Computed values

DFT (r2SCAN) predicts that Ta₂Si (I4/mcm) has a bulk modulus of 229 GPa.
DFT (r2SCAN) predicts that AlGaO₃ (R3̄) has a net magnetic moment μ of 0.00 μ_B/atom.
r2SCAN+DMFT at 600 K gives pyrochlore Ru₂Bi₂O₇ a sensitivity of the electrical resistivity to a factor-of-ten decrease in the assumed scattering rate of 27 % and a κ_e(600 K) from paramagnetic DMFT of 7.5 W/mK.
r2SCAN+rVV10 gives the (100) surface of Tl3AsS3 (Cm) a surface energy of 0.26 J m⁻².
r2SCAN+rVV10 predicts that Al₅CuTe₈ (P4̄2m) has a volume per atom of 30.2 Å³ per atom.
DFT (r2SCAN) gives rock-salt YSe (100) a workfunction of 2.74 eV.
HSEsol gives CuK₂As (Cmcm) a volume per atom of 27.3 Å³ per atom.
Boltzmann equation in r2SCAN+U, with O's mass set to 4 predicts that monoclinic double perovskite MnNiLu₂O₆ (temperature: 300, mass of: O, mass: 4.0) (remark: without scattering by spins) has a b-axis lattice thermal conductivity κ_l at T = 300 K from Boltzmann transport theory in r2SCAN+U, with one element assigned a different mass of 12.73 W/mK and a r²SCAN+U Boltzmann transport lattice thermal conductivity κ_lat along c at 300 K with one element assigned a different mass of 10.46 W/mK.
DFT (r2SCAN) predicts that TaTiC₂ (P4/mmm) has an intermediate principal plasma energy normalized to the largest of 1, a total solar absorptance of a smooth, flat surface of 47 %, a T_vis (daylight, 10 nm thick film) of 46 %, a plasmonic quality factor −ε_1/ε_2 at 633 nm of 0.00, an optical reflectivity at a wavelength of 633 nm of 32 % and a reflectivity difference ΔR between polarisations at λ = 633 nm of 2 points.
DFT (r2SCAN) predicts that the (10-17) surface of calcite-type ScBO3 (R-3c) has a surface energy of 1.21 J m⁻².
r2SCAN+rVV10 gives In₃Te₂Se₂ (C2/m) a current spin polarization P (majority minus minority) of 0.00 %, a root-mean-square band velocity at E_F of 7.95 10⁵ m/s, a smallest principal value of the plasma frequency tensor of 2.54 eV, a ρλ product of 33.4 10⁻¹⁶ Ω m², a resistivity times electron mean free path along the axis where the product is smallest of 26.2 10⁻¹⁶ Ω m² and a resistivity–mean free path product along the least favorable axis of 60.0 10⁻¹⁶ Ω m².
r2SCAN0 predicts that K2NiF4-type Ca₂GeO₄ has a low-frequency dielectric constant of 18.4.
r2SCAN, with independent particles gives Ga₄Ti₂Tb (I4/mmm) a 365 nm k value of the film of 2.33 and a real part of the film's complex refractive index at 365 nm of 2.79.
r2SCAN+rVV10 gives SnBeAg₂S₄ (I4̄) a bulk modulus of 69 GPa.
DFT (r2SCAN) gives Ga₄Mg₄Sm₃ (001) (Immm) a surface energy of 1.11 J m⁻².
HSE06 with independent particles gives melilite-type MgBa₂Ge₂O₇ a V_d (HSE06 bands) of 51.6 and a HSE06 high-frequency dielectric constant in the independent-particle approximation of 2.85.